Sr2CrNbO6 [C2/m], at 6 GPa by r2SCAN+rVV10 (remark: not the ground state) -> net magnetization 0.30 μ_B/atom
Ga₂AlNP₂ [Imm2], pressure: 4 GPa by r2SCAN -> longest P–neighbour distance in the first coordination sphere 2.299 Å, relative volume change -3.284 %
ordered TiS₀.₅Se₁.₅ [Pm], uniaxially strained by -1.5% along [100] by PBEsol+DMFT -> calculated energy gap 0.00 eV
LaMgZn₂Al₂ [P3̄m1] by r2SCAN -> calculated density 4.718 g/cc, average nearest-neighbor distance 2.743 Å, lattice parameter a 4.417 Å, c lattice constant 7.247 Å, mean distance d_avg of the 14 nearest atoms from the La site 3.353 Å
Sr2CdPSb [Cmc21], on the lattice of Sr2CdAsSb by TASK -> calculated energy gap 1.34 eV
Ti₆In₂O [P3̄m1] by N12 -> D(E) averaged from about 0.2 eV below to about 0.2 eV above EF 1.162 states/eV per atom
rubidium hexafluororuthenate(V) (RbRuF₆) [R3̄m] by PBEsol -> net magnetization 0.38 μ_B/atom
CuZnIn [F4̄3m] by PBEsol -> bulk elastic modulus 83 GPa
Zr₂N₂Te [P6₃/mmc] by HSE06 (remark: without LO-TO splitting) -> maximum zone-center phonon frequency (no LO-TO splitting) 630 cm-1
Cu₄Sn [I4/m], under biaxial strain of +0.8% in the (001) plane by PBEsol (remark: without LO-TO splitting) -> maximum zone-center phonon frequency (no LO-TO splitting) 202 cm-1
WTi₃C₄ [P6̄m2] by PBEsol (remark: without LO-TO splitting) -> maximum zone-center phonon frequency (no LO-TO splitting) 679 cm-1
orthorhombic ZnGeN2 [Pna21] by r2SCAN -> total (electronic + ionic) dielectric constant 10.0
Ca₂FeCo₃Si₂P₂ [C2], under biaxial strain of -1.2% in the (001) plane by HSE06 -> cell volume per atom 13.8 Å³/atom
SnHg₃Se₂Te₂ [Fmm2], fixed SnPb₃Se₂Te₂ cell by HSE06 -> calculated energy gap 0.00 eV
ordered Cd₀.₂Hg₀.₄Zn₀.₄Se [R3m] by r2SCAN (remark: without LO-TO splitting) -> maximum zone-center phonon frequency (no LO-TO splitting) 223 cm-1
Ca₅As₅P₃ [Cm] by LAK (remark: doubtful: it includes the strain energy of another functional's geometry) -> energy of mixing ΔE_mix (reference states: Ca₅P₈ and Ca₅As₈, both in space group C2/m) 2.492 meV/atom
Li₂TeIBr₅ [Cm], uniaxially strained by -2% along [100] by PET-OMat-S+D3(BJ) (machine-learned potential) -> softest optical mode frequency at q = 0 (negative if unstable) 63.43 cm-1
Li₃Mg₂BiO₆ [C2/m] by MACE-MPA-0 (machine-learned potential) -> Voigt–Reuss–Hill shear modulus 51.12 GPa, Hill-averaged Young's modulus 129.9 GPa, Poisson's ratio (Voigt–Reuss–Hill average) 0.271, speed of sound (longitudinal, polycrystalline) 5.742 km s⁻¹, vt (polycrystal) 3.220 km s⁻¹, elastic-constant Debye temperature TD 487.1 K
ditin trioxide (Sn₂O₃) [P2₁/c], under biaxial strain of -2.25% in the (001) plane by RS-DDH -> calculated energy gap 2.35 eV
YNbO4 [P2/c], at 7.5 GPa by r2SCAN (remark: without LO-TO splitting) -> maximum zone-center phonon frequency (no LO-TO splitting) 823 cm-1 [experimental value: YNbO4 (M fergusonite (monoclinic), C2/c) at ambient pressure: highest zone-centre phonon 815 cm⁻¹ (powder, Raman-active modes only, Raman spectroscopy)]
YLuNb2O8 [I-4] by WC (remark: doubtful: the cell and its end members may not have kept one structure) -> energy of mixing ΔE_mix (reference states: YNbO₄ and LuNbO₄, both in space group I41/a) 0.956 meV/atom
orthorhombic Ag₃Sn, uniaxially strained by +1.5% along [010] by TM -> D(E) averaged from about 0.2 eV below to about 0.2 eV above EF 0.247 states/eV per atom
AgAuCaGeTe₄ [I4̄] by GAM -> calculated energy gap 0.29 eV
CdI2-type stannic selenide, shear strain of +3% between the [112̄0] and [11̄00] directions by rVV10 -> softest optical mode frequency at q = 0 (negative if unstable) 116.6 cm-1
MgLu2RhO6 [R-3] by SevenNet-l3i5 (machine-learned potential) (remark: without LO-TO splitting) -> maximum zone-center phonon frequency (no LO-TO splitting) 648 cm-1
K₂AgF₅ [P4/mmm] by LDA -> C33 97.57 GPa, C44 3.83 GPa, max. Γ phonon freq. (computed cell) 592.3 cm-1, Poisson's ratio (Voigt–Reuss–Hill average) 0.373, speed of sound (longitudinal, polycrystalline) 3.511 km s⁻¹, vt (polycrystal) 1.579 km s⁻¹
AlSnO3 [P-31m] by PBEsol -> heat of formation -2.23 eV/atom
ordered PtS₀.₅SeTe₀.₅ [P3m1] by BEEF-vdW -> bulk elastic modulus 24 GPa
Hf2CuGe [P4/mmm] by PBEsol -> bulk elastic modulus 138 GPa
YCuTe₂ [P3m1] by r2SCAN -> softest optical mode frequency at q = 0 (negative if unstable) 68.91 cm-1
Sr₂SeI₂ [P3̄m1] by optB88-vdW (remark: without LO-TO splitting) -> maximum zone-center phonon frequency (no LO-TO splitting) 167 cm-1
HfTi₂AlB [P4/mmm] by PBEsol -> heat of formation -0.38 eV/atom